First-principles data

DFT (PBEsol) predicts that Cs1 Nb1 Rb2 Se3 Te1 (space group Cm, #8) has a lowest zone-centre optic mode frequency (negative when imaginary) of 32.20 cm^-1.

MACE-MPA-0 (machine-learned potential) predicts that Eu1 Si1 Zn1 (space group P6₃/mmc, #194) has a lowest zone-centre optic mode frequency (negative when imaginary) of 74.82 cm^-1.

r2SCAN meta-GGA predicts that Cu1 Ge2 Pd1 Sc1 (space group I-4m2, #119) (ε_biax = -2.4% in the (001) plane) has a lowest zone-centre optic mode frequency (negative when imaginary) of 96.94 cm^-1.

MACE-MPA-0 (machine-learned potential) predicts that Ba3Ti2S6 (space group I4/mmm) (-1% biaxial strain in the (001) plane) has a lowest zone-centre optic mode frequency (negative when imaginary) of 43.86 cm^-1.

PET-OMat-S (machine-learned potential) predicts that Pd2 Tl3 (space group P-3m1, #164) (ε_biax = -0.8% in the (10-10) plane) has a lowest zone-centre optic mode frequency (negative when imaginary) of 46.46 cm^-1.

PET-OMAD-S (machine-learned potential) gives ordered ZrSiTe₀.₅Se₀.₅ (space group P4mm, #99) a lowest zone-centre optic mode frequency (negative when imaginary) of 93.48 cm^-1.

HSE06 hybrid DFT gives ThCr2Si2-type LaNi₂As₂ (ε_biax = -0.75% in the (001) plane) a lowest zone-centre optic mode frequency (negative when imaginary) of 56.60 cm^-1.

DFT (PBEsol) gives Co1 Mn4 Pd1 Ta6 (space group I4/mmm, #139) a lowest zone-centre optic mode frequency (negative when imaginary) of 64.39 cm^-1.

DFT (PBEsol) predicts that Hf2 N4 Si1 (space group P-3m1, #164) has a lowest zone-centre optic mode frequency (negative when imaginary) of 107.2 cm^-1.

r2SCAN meta-GGA predicts that Mg2Hg2Se3Te (space group P3m1) (+2% biaxial strain in the (0001) plane) has a lowest zone-centre optic mode frequency (negative when imaginary) of 18.83 cm^-1.

DFT-LDA predicts that Au1 P1 S2 (space group Cm, #8) has a lowest zone-centre optic mode frequency (negative when imaginary) of 79.21 cm^-1.

PET-MAD-S 1.6 (machine-learned potential) gives Sc1 Y1 Zn2 (space group P4/mmm, #123) a lowest zone-centre optic mode frequency (negative when imaginary) of 107.0 cm^-1.